Computed values

Calculations on a missing oxygen atom with 2 added hydrogen atoms near the interface of o-Hf0.5Zr0.5O2(100) on a-SiO2 (1.8 Å into the orthorhombic Hf0.5Zr0.5O2 from interface 1) with r2SCAN (remark: one site in one model; the defect moves or rebonds away from this site; a nearby site is lower; a lower state of another sort isn't counted; not checked against measurements) yield an E_b relative to 2 free H atoms (positive if bound), at fixed charge q = +2 of 2.52 eV. Calculations on an N-vacancy–2H complex near the interface of an Al2SiO5 overlayer on GaN(0001) (1.5 Å into the GaN from interface 1, the Ga face, (0001), of GaN against Al2SiO5) with r2SCAN (remark: one site in one model; the defect moves or rebonds away from this site; its depth differs with its charge; not checked against measurements) yield an E_b relative to 2 free H atoms (positive if bound), at fixed charge q = +1 of 4.59 eV and a binding energy of 2 H atoms with respect to free atoms, positive for bound, Fermi level at the GaN conduction-band edge of 4.59 eV.